We ran ωB97X-D3(BJ) on gaseous Ni(CO)3⁻ (doublet, anion of: tricarbonylnickel) and found that its Ni-C distance (center to ligand) is 1.768 Å and its C-Ni-C angle is 120 degrees.
When the transition state of the gas-phase ligand exchange Ni(CH2CHCH2)Cp + Al(CH3)3 → Ni(CH2CHCH2)(CH3) + Al(CH3)2Cp (step 1 of the 2-step path with 2S+1 = 1) is calculated with ωB97X-D3(BJ), the Ni-C distance (bond that the reaction breaks) is 2.09 Å, the Ni-C Mayer bond order (bond that the reaction breaks) is 1.22, the Al-C distance (bond that the reaction breaks) is 2.00 Å, the Al-C Mayer bond order (bond that the reaction breaks) is 0.93, the Ni-C distance (bond that the reaction forms) is 2.58 Å and the Ni-C Mayer bond order (bond that the reaction forms) is 0.16.
We ran PBE0-D3(BJ) on gaseous Ni(CO)3(NMe3) and found that its Ni-C distance (centre to ligand) is 1.776 Å, its Ni-N distance (centre to ligand) is 2.131 Å, its intrinsic atomic orbital charge on the central Ni is 0.64 e and its Bader charge on the central Ni is 0.51 e.
When the transition state of the gas-phase protolysis Ni(CH2CHCH2)Cp + HCOOH → Ni(HCOO)Cp + CH3CHCH2 (along the triplet reaction path) is calculated with ωB97X-D3(BJ), the Ni-C distance (breaking bond) is 2.12 Å, the Ni-C Mayer bond order (breaking bond) is 1.20, the H-O distance (breaking bond) is 1.19 Å, the H-O Mayer bond order (breaking bond) is 0.50, the Ni-O distance (forming bond) is 2.09 Å and the Ni-O Mayer bond order (forming bond) is 0.41.
When the transition state of the gas-phase ligand exchange Ni(CH2CHCH2)Cp + AlCl3 → Ni(CH2CHCH2)Cl + AlCpCl2 (step 1 of the 2-step path with 2S+1 = 1) is calculated with ωB97X-D3(BJ), the Ni-C distance (bond that the reaction breaks) is 2.05 Å, the Ni-C Mayer bond order (bond that the reaction breaks) is 1.22, the Al-Cl distance (bond that the reaction breaks) is 2.15 Å, the Al-Cl Mayer bond order (bond that the reaction breaks) is 0.96, the Ni-Cl distance (bond that the reaction forms) is 2.74 Å and the Ni-Cl Mayer bond order (bond that the reaction forms) is 0.21.
We ran ωB97X-D3(BJ) on the reactant complex of the gas-phase ligand exchange Ni(CH2CHCH2)Cp + AlCl3 → NiCpCl + Al(CH2CHCH2)Cl2 (spin-zero state) (remark: spin-contaminated) and found that its Ni-C distance (bond that the reaction breaks) is 1.98 Å, its Ni-C Mayer bond order (bond that the reaction breaks) is 2.03, its Al-Cl distance (bond that the reaction breaks) is 2.12 Å, its Al-Cl Mayer bond order (bond that the reaction breaks) is 1.10, its Ni-Cl distance (bond that the reaction forms) is 3.54 Å and its Ni-Cl Mayer bond order (bond that the reaction forms) is 0.03.
When an intermediate of the gas-phase ligand exchange Ni(CH2CHCH2)Cp + AlH3 → NiH(CH2CHCH2) + AlH2Cp (singlet, with both the old and the new bonds) is calculated with ωB97X-D3(BJ), the Ni-C distance (bond that the reaction breaks) is 2.17 Å, the Ni-C Mayer bond order (bond that the reaction breaks) is 0.80, the Al-H distance (bond that the reaction breaks) is 1.73 Å, the Al-H Mayer bond order (bond that the reaction breaks) is 0.48, the Ni-H distance (bond that the reaction forms) is 1.55 Å and the Ni-H Mayer bond order (bond that the reaction forms) is 0.50.
We ran ωB97X-D3(BJ) on the transition state of the gas-phase ligand exchange NiCp2 + Al(CH3)3 → Ni(CH3)Cp + Al(CH3)2Cp (triplet path, step 1 of 2) and found that its Ni-C distance (bond that the reaction breaks) is 2.12 Å, its Ni-C Mayer bond order (bond that the reaction breaks) is 1.31, its Al-C distance (bond that the reaction breaks) is 1.99 Å, its Al-C Mayer bond order (bond that the reaction breaks) is 1.00, its Ni-C distance (bond that the reaction forms) is 2.93 Å and its Ni-C Mayer bond order (bond that the reaction forms) is 0.08.
When the transition state of the gas-phase ligand exchange Ni(CH2CHCH2)Cp + BH3 → NiHCp + BH2CH2CHCH2 (step 1 of the 2-step path with 2S+1 = 1) is calculated with ωB97X-D3(BJ), the Ni-C distance (bond that the reaction breaks) is 1.94 Å, the Ni-C Mayer bond order (bond that the reaction breaks) is 1.81, the B-H distance (bond that the reaction breaks) is 1.21 Å, the B-H Mayer bond order (bond that the reaction breaks) is 0.86, the Ni-H distance (bond that the reaction forms) is 2.16 Å and the Ni-H Mayer bond order (bond that the reaction forms) is 0.11.
When the transition state of the gas-phase ligand exchange Ni(CH2CHCH2)Cp + AlH(CH3)2 → NiHCp + Al(CH2CHCH2)(CH3)2 (singlet path, step 1 of 2) is calculated with ωB97X-D3(BJ) (remark: spin-contaminated), the Ni-C distance (bond that the reaction breaks) is 1.96 Å, the Ni-C Mayer bond order (bond that the reaction breaks) is 1.79, the Al-H distance (bond that the reaction breaks) is 1.62 Å, the Al-H Mayer bond order (bond that the reaction breaks) is 0.79, the Ni-H distance (bond that the reaction forms) is 2.20 Å and the Ni-H Mayer bond order (bond that the reaction forms) is 0.14.
When the gas-phase ligand exchange NiCp2 + Al(CH3)3 → Ni(CH3)Cp + Al(CH3)2Cp is calculated with ωB97X-D3(BJ), the Ni-C distance (reacting bond in the first reactant) is 2.19 Å, the Ni-C Mayer bond order (reacting bond in the first reactant) is 1.87, the Hirshfeld charge on the Ni in the first reactant is 0.23 e, the Al-C distance (reacting bond in the second reactant) is 1.96 Å, the Al-C Mayer bond order (reacting bond in the second reactant) is 1.05 and the Hirshfeld charge on the Al in the second reactant is 0.59 e.
When gaseous Ni(CO)3(NCMe) (name: (acetonitrile)tricarbonylnickel) is calculated with ωB97X-D3(BJ), the Ni-C distance (center to ligand) is 1.816 Å, the Ni-N distance is 2.005 Å, the C-Ni-C angle is 112 degrees and the C-Ni-N angle is 107 degrees.
When gaseous Ni(CO)3(SMe2) is calculated with PBE0-D3(BJ), the Ni-C distance (centre to ligand) is 1.782 Å, the Ni-S distance (centre to ligand) is 2.280 Å, the intrinsic atomic orbital charge on the central Ni is 0.58 e and the Bader charge on the central Ni is 0.44 e.
When the homogeneous gas reaction in which Ni(CH2CHCH2)2 and AlCl3 swap ligands to yield Ni(CH2CHCH2)Cl and Al(CH2CHCH2)Cl2 is calculated with ωB97X-D3(BJ), the Ni-C distance (reacting bond in the first reactant) is 1.97 Å, the Ni-C Mayer bond order (reacting bond in the first reactant) is 1.75, the Hirshfeld charge on the Ni in the first reactant is 0.10 e, the Al-Cl distance (reacting bond in the second reactant) is 2.07 Å, the Al-Cl Mayer bond order (reacting bond in the second reactant) is 1.27 and the Hirshfeld charge on the Al in the second reactant is 0.54 e.